According to AM05, CsPbBr2Cl [P4/mmm] (+1% biaxial strain in the (110) plane) has an elastic strain energy of 0.962 meV/atom and a direction-averaged in-plane stress σip (positive for tension) of 0.380 GPa.
At the r2SCAN level, Hg5Se2Te3 [R3m] (under biaxial strain of +2% in the (001) plane) shows an elastic strain energy of 6.170 meV/atom and a direction-averaged in-plane stress σip (positive for tension) of 1.451 GPa.
According to r2SCAN, lanthanum lutetium oxide [P3m1] (under biaxial strain of +1% in the (0001) plane) has an elastic strain energy of 2.268 meV/atom and a direction-averaged in-plane stress σip (positive for tension) of 2.740 GPa.
According to PBEsol, TaNbMo4P6 [Cm] (under biaxial strain of -4.5% in the (100) plane, other dimensions fixed) has an elastic strain energy of 116.8 meV/atom and a direction-averaged in-plane stress σip (positive for tension) of -31.58 GPa.
According to PET-OMat-S (machine-learned potential), InAl2N3 [P3m1] (-4.5% biaxial strain in the (0001) plane, other dimensions held) has an elastic strain energy of 67.29 meV/atom and a direction-averaged in-plane stress σip (positive for tension) of -21.48 GPa.
According to LDA, greenockite (cadmium sulphide) (under biaxial strain of -2.4% in the (0001) plane) has an elastic strain energy of 8.844 meV/atom and a direction-averaged in-plane stress σip (positive for tension) of -2.442 GPa.
According to PBE, ScInN2 [R-3m] (+2.4% [1-100] uniaxial strain) has an elastic strain energy of 6.072 meV/atom and an axial stress under uniaxial loading (tensile positive) of 6.569 GPa.
According to PET-OMat-S (machine-learned potential), Co3Pd [Imm2] (-3.6% biaxial strain in the (010) plane, other dimensions held) has an elastic strain energy of 34.70 meV/atom and a direction-averaged in-plane stress σip (positive for tension) of -11.95 GPa.
According to SevenNet-l3i5+D3(BJ) (machine-learned potential), Al2TaNbN4O2 [P1] (under biaxial strain of +1% in the (001) plane) has an elastic strain energy of 1.397 meV/atom and a direction-averaged in-plane stress σip (positive for tension) of 1.376 GPa.
At the PET-OMat-S (machine-learned potential) level, YInN2 [P4/mmm] (-1% biaxial strain in the (001) plane) shows an elastic strain energy of 2.630 meV/atom and a direction-averaged in-plane stress σip (positive for tension) of -3.088 GPa.
At the PBE level, MgSnZn2O4 [P-42m] (+0.8% [001] uniaxial strain) shows an elastic strain energy of 0.127 meV/atom.
According to SevenNet-0 (machine-learned potential), ceria (cerium dioxide) [Fm-3m] (under biaxial strain of +2% in the (111) plane, other dimensions fixed) has an elastic strain energy of 11.90 meV/atom and a direction-averaged in-plane stress σip (positive for tension) of 6.699 GPa.
According to Stillinger-Weber (force field), HgZnS2 [Cm] (under biaxial strain of +1.5% in the (010) plane) has an elastic strain energy of 3.715 meV/atom and a direction-averaged in-plane stress σip (positive for tension) of 1.736 GPa.
At the r2SCAN+D3(BJ) level, HfTi4S3Se7 [P3m1] (+1.2% biaxial strain in the (0001) plane) shows an elastic strain energy of 2.767 meV/atom and a direction-averaged in-plane stress σip (positive for tension) of 1.766 GPa.
According to PET-OMat-S (machine-learned potential), NaLiTa2O6 [R32] (+4.5% uniaxial strain along [1-100], other dimensions held) has an elastic strain energy of 16.82 meV/atom and an axial stress under uniaxial loading (tensile positive) of 9.370 GPa.
At the PET-MAD-S 1.6 (machine-learned potential) level, Pb3Sn2Se2Te3 [I4mm] (+1.5% [110] uniaxial strain) shows an elastic strain energy of 2.114 meV/atom and an axial stress under uniaxial loading (tensile positive) of 1.394 GPa.
According to CHGNet 0.3.0 (machine-learned potential), HfTi3O8 [C222] (under biaxial strain of -1.5% in the (100) plane) has an elastic strain energy of 3.032 meV/atom and a direction-averaged in-plane stress σip (positive for tension) of -2.620 GPa.
At the PET-OMat-S (machine-learned potential) level, MgZnSSe [P3m1] (under biaxial strain of +3% in the (0001) plane) shows an elastic strain energy of 12.03 meV/atom and a direction-averaged in-plane stress σip (positive for tension) of 2.618 GPa.
At the SevenNet-0+D3(BJ) (machine-learned potential) level, molybdenum sulfide selenide [C2/m] (under biaxial strain of +2% in the (100) plane) shows an elastic strain energy of 10.19 meV/atom and a direction-averaged in-plane stress σip (positive for tension) of 4.234 GPa.
At the PBEsol level, cristobalite-type boron arsenate (under biaxial strain of -1.5% in the (110) plane) shows an elastic strain energy of 2.307 meV/atom and a direction-averaged in-plane stress σip (positive for tension) of -1.817 GPa.
According to r2SCAN, scandium tantalate [Cmc2_1] (+3% [010] uniaxial strain) has an elastic strain energy of 2.713 meV/atom and an axial stress under uniaxial loading (tensile positive) of 2.437 GPa.
At the SevenNet-l3i5+D3(BJ) (machine-learned potential) level, ScGaAl2N4 [P-42m] (+2.25% shear, axes [001] and [100]) shows an elastic strain energy of 1.878 meV/atom and a τ_shear of 2.304 GPa.
At the GFN1-xTB (tight binding) level, Pb4TeSe3 [Pm-3m] (-1.2% [111] uniaxial strain) shows an elastic strain energy of 0.589 meV/atom and an axial stress under uniaxial loading (tensile positive) of -0.563 GPa.
According to PET-OMat-S (machine-learned potential), Cu2NiSn [Amm2] (under biaxial strain of +1% in the (001) plane) has an elastic strain energy of 1.589 meV/atom and a direction-averaged in-plane stress σip (positive for tension) of 1.774 GPa.
At the MACE-MPA-0 (machine-learned potential) level, spinel zinc indate (under biaxial strain of +0.5% in the (001) plane) shows an elastic strain energy of 0.376 meV/atom and a direction-averaged in-plane stress σip (positive for tension) of 0.907 GPa.
At the PET-OMat-S (machine-learned potential) level, PtNi2 [Immm] (-1% uniaxial strain along [100]) shows an elastic strain energy of 0.970 meV/atom and an axial stress under uniaxial loading (tensile positive) of -2.513 GPa.
According to PET-OMat-S (machine-learned potential), InAlN2 [Pmc21] (+1.6% biaxial strain in the (001) plane) has an elastic strain energy of 6.519 meV/atom and a direction-averaged in-plane stress σip (positive for tension) of 4.835 GPa.
At the PET-OMat-S (machine-learned potential) level, K2AgCoF6 [Fm-3m] (under biaxial strain of -0.5% in the (001) plane) shows an elastic strain energy of 0.230 meV/atom and a direction-averaged in-plane stress σip (positive for tension) of -0.478 GPa.
According to rSCAN, Li5TaO5 [C2/m] (+0.8% uniaxial strain along [100]) has an elastic strain energy of 0.226 meV/atom and an axial stress under uniaxial loading (tensile positive) of 1.241 GPa.
According to WC, Hg2STe [P3m1] (under biaxial strain of -0.5% in the (0001) plane) has an elastic strain energy of 0.470 meV/atom and a direction-averaged in-plane stress σip (positive for tension) of -0.378 GPa.
According to PET-MAD-S 1.6 (machine-learned potential), HfTiNb2N4 [Pmm2] (under biaxial strain of +0.75% in the (001) plane) has an elastic strain energy of 1.661 meV/atom and a direction-averaged in-plane stress σip (positive for tension) of 3.270 GPa.
According to SevenNet-l3i5+D3(BJ) (machine-learned potential), In3GaSe3S [P3m1] (+1.5% biaxial strain in the (0001) plane, other dimensions held) has an elastic strain energy of 3.846 meV/atom and a direction-averaged in-plane stress σip (positive for tension) of 1.417 GPa.